{"compound": "PbSe3TeZn3", "space_group": "Imm2", "system": "at the lattice parameters of CdZn3Se3Te", "method": "GW (G0W0 from r²SCAN)", "theoretical band gap E_g [eV]": 0.9}
{"compound": "MnPb2", "space_group": "I4/mcm", "system": "at the lattice parameters of MnSn2", "method": "HSE06", "theoretical band gap E_g [eV]": 0.0}
{"compound": "As2AuSrZn", "space_group": "I-4m2", "method": "LDA", "theoretical band gap E_g [eV]": 0.0}
{"compound": "SSc2Te", "space_group": "P4/mmm", "system": "at the lattice parameters of Sc2TeSe", "method": "r²SCAN-L", "theoretical band gap E_g [eV]": 0.0}